{"formula": "BiSb3Te3", "sg": "R3m", "xc": "r2SCAN+rVV10", "rigidity modulus [GPa]": 22, "modulus of elasticity in tension [GPa]": 54}
{"formula": "Sr2Ag3Sn", "sg": "No. 26", "xc": "r²SCAN", "rigidity modulus [GPa]": 19, "modulus of elasticity in tension [GPa]": 49}
{"formula": "NiAuIn2", "sg": "No. 225", "xc": "r2SCAN+rVV10", "rigidity modulus [GPa]": 12, "modulus of elasticity in tension [GPa]": 36}
{"formula": "La2Rh4SnSb3", "sg": "No. 115", "xc": "r2SCAN+rVV10", "rigidity modulus [GPa]": 42, "modulus of elasticity in tension [GPa]": 115}
{"formula": "Ga2AlN3", "sg": "No. 44", "xc": "PBEsol", "rigidity modulus [GPa]": 110, "modulus of elasticity in tension [GPa]": 276}
{"formula": "Ti4GeSi7", "sg": "No. 24", "xc": "r²SCAN", "rigidity modulus [GPa]": 118, "modulus of elasticity in tension [GPa]": 279}
{"formula": "Ni21Sn2B6", "sg": "Fm-3m", "xc": "r²SCAN", "rigidity modulus [GPa]": 87, "modulus of elasticity in tension [GPa]": 233}
{"formula": "Li2Cd3O4", "sg": "C2/m", "xc": "r²SCAN", "rigidity modulus [GPa]": 40, "modulus of elasticity in tension [GPa]": 105}
{"formula": "La2O", "sg": "No. 166", "xc": "r²SCAN", "rigidity modulus [GPa]": 16, "modulus of elasticity in tension [GPa]": 44}
{"formula": "Rh3Sn4", "sg": "No. 62", "xc": "r²SCAN", "rigidity modulus [GPa]": 50, "modulus of elasticity in tension [GPa]": 133}
{"formula": "barium samarium niobate", "sg": "No. 225", "xc": "r²SCAN", "rigidity modulus [GPa]": 74, "modulus of elasticity in tension [GPa]": 190}
{"formula": "Bi12CoO20", "sg": "No. 197", "xc": "r²SCAN", "rigidity modulus [GPa]": 31, "modulus of elasticity in tension [GPa]": 80}
{"formula": "FeGa2O4", "sg": "Imma", "xc": "r2SCAN+U+rVV10", "rigidity modulus [GPa]": 78, "modulus of elasticity in tension [GPa]": 208}
{"formula": "distrontium iridium tetroxide", "sg": "No. 142", "xc": "r²SCAN", "rigidity modulus [GPa]": 54, "modulus of elasticity in tension [GPa]": 143}
{"formula": "K3Mn2O8", "sg": "No. 166", "xc": "r²SCAN", "rigidity modulus [GPa]": 17, "modulus of elasticity in tension [GPa]": 43}
{"formula": "Fe5Co4", "sg": "I4/mmm", "xc": "r²SCAN", "rigidity modulus [GPa]": 110, "modulus of elasticity in tension [GPa]": 280}
{"formula": "6H-BaTcO3", "sg": "P63/mmc", "xc": "r²SCAN", "rigidity modulus [GPa]": 74, "modulus of elasticity in tension [GPa]": 189}
{"formula": "Mg5Zn6", "sg": "No. 65", "xc": "r²SCAN", "rigidity modulus [GPa]": 37, "modulus of elasticity in tension [GPa]": 93}
{"formula": "TlAg2GaSe4", "sg": "No. 82", "xc": "r²SCAN", "rigidity modulus [GPa]": 14, "modulus of elasticity in tension [GPa]": 39}
{"formula": "CaNiIn4", "sg": "No. 63", "xc": "r2SCAN+rVV10", "rigidity modulus [GPa]": 34, "modulus of elasticity in tension [GPa]": 87}
{"formula": "Sr2CaAg", "sg": "No. 62", "xc": "r²SCAN", "rigidity modulus [GPa]": 9, "modulus of elasticity in tension [GPa]": 23}
{"formula": "Cu2ZnSiTe2Se2", "sg": "No. 5", "xc": "r²SCAN", "rigidity modulus [GPa]": 29, "modulus of elasticity in tension [GPa]": 76}
{"formula": "BaBeF4", "sg": "Pnma", "xc": "r²SCAN", "rigidity modulus [GPa]": 19, "modulus of elasticity in tension [GPa]": 52}
{"formula": "LaPd2B2C", "sg": "I4/mmm", "xc": "r²SCAN", "rigidity modulus [GPa]": 58, "modulus of elasticity in tension [GPa]": 157}